Q: What does DFT (r2SCAN) give for Ta3VB8 (tantalum vanadium boride) (P6/mmm)?
A: The bulk modulus is 290 GPa.

Task: estimate the hybrid DFT (HSE06) result for LiAg3Br4 (lithium silver bromide) (I-42m).
Answer: calculated least direct gap 3.07 eV and calculated band gap with spin-orbit coupling 3.00 eV

Q: What does r²SCAN shifted to the HSE06 gap give for ordered Ta0.5Nb1.5P3O12 (R3)?
A: The calculated onset above band gap is 0.01 eV, the onset of direct absorption at 10 per μm is 0.79 eV, the direct absorption at 589 nm is 0.16 per μm and the efficiency of an ideal solar cell 0.5 μm thick by direct absorption is 18.1 %.

Q: What does DFT (r2SCAN) give for CaPtAl11 intermetallic (C2/m)?
A: The bulk modulus is 89 GPa.

Q: What does r²SCAN+rVV10 give for K4ThPu3S8 (potassium thorium plutonium sulfide) (R-3m)?
A: The magnetisation is 0.43 T and the spin polarisation at Fermi level is 100 %.

Task: estimate the DFT (r2SCAN) result for Sc2Rh2Ga3 intermetallic (C2/m).
Answer: states at the Fermi level per eV per atom of its element (Sc 3d) 0.67, states at the Fermi level per eV per atom of its element (Rh 4d) 0.26, states at the Fermi level per eV per atom of its element (Ga 4s) 0.034 and states at the Fermi level per eV per atom of its element (Ga 4p) 0.31

Task: estimate the DFT (r2SCAN) result for Ba4O3F2 (C2/m).
Answer: distance to the next valence band 0.00 eV

Q: What does DFT (r2SCAN) give for KAsSeO6 (P312)?
A: The nearest neighbours (Se–O) is 1.81 Å, the nearest neighbours (As–O) is 1.84 Å and the nearest neighbours (K–O) is 2.72 Å.

Task: estimate the DFT (r2SCAN) result for Sr2MnPt4Ga3 intermetallic (P-4m2).
Answer: mean Bader basin volume (Sr) 17.6 Å³, mean Bader basin volume (Mn) 13.3 Å³, mean Bader basin volume (Pt) 25.7 Å³ and mean Bader basin volume (Ga) 15.1 Å³

Q: What does DFT (r2SCAN) give for Zr3Co2Ge4 (zirconium cobalt germanide) (C2/m) (remark: metallic, and in good metals electrons carry most of the heat)?
A: The bulk over shear modulus is 1.86, the longitudinal sound speed is 5.68 km/s, the transverse sound speed is 3.18 km/s, the mean sound speed is 3.54 km/s, the Debye temperature is 415 K and the minimum lattice thermal conductivity is 1.0 W/(m K).

Q: What does DFT (r2SCAN) give for AlAsO4 (C2221)?
A: The elastic constant (C11) is 35.9 GPa, the elastic constant (C12) is 8.7 GPa, the elastic constant (C13) is 1.8 GPa, the elastic constant (C22) is 37.3 GPa, the elastic constant (C23) is 2.5 GPa and the elastic constant (C33) is 36.6 GPa.

Task: estimate the DFT (r2SCAN) result for CaReO4Cl (C2/m).
Answer: calculated band gap 3.26 eV